Simulation summary

* uncovered TiN(100) compared with amorphous SiO2 having an OH density of 4.1 nm⁻², initial uptake of bis(cyclopentadienyl)ruthenium after the inhibitor acetic acid (100 Pa; a full layer wherever it stays), gas-phase precursor at a pressure of 10 Pa: transition-state theory on optB88-vdW//r2SCAN+rVV10 (no better than guessing on published processes) (remark: r2SCAN+rVV10 missed its lab check on sticking probabilities; first steps on ideal surfaces, not a film's selectivity; one patch of a glass that a learned potential made; the limits are for a further step that takes 1 s or no time; the slab has a lower form; this approach missed its lab check on selectivity; uptake on SiO2 may be too high; uptake on TiN(100) may be too low) lower bound on log10 of the TiN(100):SiO2 uptake-rate ratio at 150 °C -10.7, log10 of the TiN(100)/SiO2 uptake rate ratio, upper limit, at 150 °C -5.4